{"formula": "Sr2Ca2Mg2AsP3", "sg": "Cm", "case": "+0.75% shear strain between [001] and [010]", "xc": "BEEF-vdW", "E_strained − E_unstrained [meV per atom]": 0.160, "shear stress τ [GPa]": 0.266}
{"formula": "Al2Ga3BAs6", "sg": "No. 156", "case": "-0.8% biaxial strain parallel to (0001)", "xc": "MS2", "E_strained − E_unstrained [meV per atom]": 1.573, "mean in-plane stress σ_∥ (positive = tensile) [GPa]": -1.447}
{"formula": "ordered CdS0.25Se0.75", "sg": "No. 160", "case": "-2% biaxial strain parallel to (0001)", "xc": "PET-OMat-S (machine-learned potential)", "E_strained − E_unstrained [meV per atom]": 5.926, "mean in-plane stress σ_∥ (positive = tensile) [GPa]": -1.687}
{"formula": "ordered SnGe1.5Si0.5N4", "sg": "No. 160", "case": "uniaxially strained by +1.5% along [0001]", "xc": "GGA-PBEsol", "E_strained − E_unstrained [meV per atom]": 2.961, "σ (uniaxial, tension positive) [GPa]": 5.772}
{"formula": "LaScIn2O6", "sg": "R-3", "case": "+1.6% uniaxial strain along [11-20]", "xc": "GGA-PBEsol", "E_strained − E_unstrained [meV per atom]": 2.027, "σ (uniaxial, tension positive) [GPa]": 2.726}
{"formula": "ordered Cd0.5Hg0.5S", "sg": "No. 5", "case": "+2.4% biaxial strain parallel to (010)", "xc": "r²SCAN", "E_strained − E_unstrained [meV per atom]": 5.796, "mean in-plane stress σ_∥ (positive = tensile) [GPa]": 1.641}
{"formula": "MgSnO3", "sg": "P21/m", "case": "-2.4% uniaxial strain along [010]", "xc": "BEEF-vdW", "E_strained − E_unstrained [meV per atom]": 5.114, "σ (uniaxial, tension positive) [GPa]": -4.908}
{"formula": "MoTa4", "sg": "No. 166", "case": "uniaxially strained by +2.25% along [11-20]", "xc": "EAM (force field)", "E_strained − E_unstrained [meV per atom]": 5.930, "σ (uniaxial, tension positive) [GPa]": 4.881}
{"formula": "gamma''-NbNi3", "sg": "I4/mmm", "case": "+2% uniaxial strain along [001], other dimensions held", "xc": "PET-OMat-S (machine-learned potential)", "E_strained − E_unstrained [meV per atom]": 4.307, "σ (uniaxial, tension positive) [GPa]": 5.503}
{"formula": "MgO", "sg": "No. 136", "case": "uniaxially strained by -0.5% along [110]", "xc": "r²SCAN", "E_strained − E_unstrained [meV per atom]": 0.168, "σ (uniaxial, tension positive) [GPa]": -0.720}
{"formula": "MgZnTe2", "sg": "R3m", "case": "-0.75% biaxial strain in the (0001) plane", "xc": "r²SCAN", "E_strained − E_unstrained [meV per atom]": 0.929, "mean in-plane stress σ_∥ (positive = tensile) [GPa]": -0.624}
{"formula": "GeBi2Te4", "sg": "R-3m", "case": "+1.5% uniaxial strain along [1-100]", "xc": "GFN1-xTB (tight binding)", "E_strained − E_unstrained [meV per atom]": 0.813, "σ (uniaxial, tension positive) [GPa]": 0.600}
{"formula": "Hg2Cd2Mg2TeS5", "sg": "No. 5", "case": "uniaxially strained by -1.5% along [010]", "xc": "MACE-MPA-0 (machine-learned potential)", "E_strained − E_unstrained [meV per atom]": 0.379, "σ (uniaxial, tension positive) [GPa]": -0.293}
{"formula": "A15 Nb3Sb", "case": "+1.2% biaxial strain parallel to (110)", "xc": "PET-MAD-S 1.6 (machine-learned potential)", "E_strained − E_unstrained [meV per atom]": 4.753, "mean in-plane stress σ_∥ (positive = tensile) [GPa]": 3.323}
{"formula": "Co2PtNi", "sg": "I4/mmm", "case": "-1% biaxial strain in the (100) plane", "xc": "EAM (force field)", "E_strained − E_unstrained [meV per atom]": 1.167, "mean in-plane stress σ_∥ (positive = tensile) [GPa]": -1.639}
{"formula": "rock-salt PbTe", "sg": "Fm-3m", "case": "+2.25% uniaxial strain along [110], other dimensions held", "xc": "WC", "E_strained − E_unstrained [meV per atom]": 4.139, "σ (uniaxial, tension positive) [GPa]": 1.711}
{"formula": "MgCdGe2P3As", "sg": "P1", "case": "+4.5% uniaxial strain along [010], other dimensions held", "xc": "GGA-PBEsol", "E_strained − E_unstrained [meV per atom]": 14.21, "σ (uniaxial, tension positive) [GPa]": 4.376}
{"formula": "Pt2PdSrO6", "sg": "No. 65", "case": "+4.5% biaxial strain parallel to (100)", "xc": "HSE", "E_strained − E_unstrained [meV per atom]": 50.95, "mean in-plane stress σ_∥ (positive = tensile) [GPa]": 14.22}
{"formula": "wurtzite BeO", "case": "biaxially strained by +1.5% in the (11-20) plane, cell otherwise fixed", "xc": "SCAN", "E_strained − E_unstrained [meV per atom]": 4.639, "mean in-plane stress σ_∥ (positive = tensile) [GPa]": 8.155}
{"formula": "Cu2GeS3", "sg": "Imm2", "case": "-1.5% uniaxial strain along [010]", "xc": "HSE", "E_strained − E_unstrained [meV per atom]": 1.335, "σ (uniaxial, tension positive) [GPa]": -1.537}
{"formula": "Zn3BeTe4", "sg": "No. 121", "case": "+2% biaxial strain parallel to (001)", "xc": "OFR2", "E_strained − E_unstrained [meV per atom]": 4.034, "mean in-plane stress σ_∥ (positive = tensile) [GPa]": 1.442}
{"formula": "B6Sb5P", "sg": "No. 157", "case": "applied [11-20]–[0001] shear of +1.5%", "xc": "r²SCAN", "E_strained − E_unstrained [meV per atom]": 1.000, "shear stress τ [GPa]": 1.270}
{"formula": "rock salt ZrN", "sg": "No. 225", "case": "-1.6% biaxial strain parallel to (110)", "xc": "PET-MAD-S 1.6 (machine-learned potential)", "E_strained − E_unstrained [meV per atom]": 8.225, "mean in-plane stress σ_∥ (positive = tensile) [GPa]": -6.956}
{"formula": "orthorhombic AlAgO2", "case": "biaxially strained by -3.6% in the (001) plane, cell otherwise fixed", "xc": "GGA-PBEsol", "E_strained − E_unstrained [meV per atom]": 26.83, "mean in-plane stress σ_∥ (positive = tensile) [GPa]": -10.28}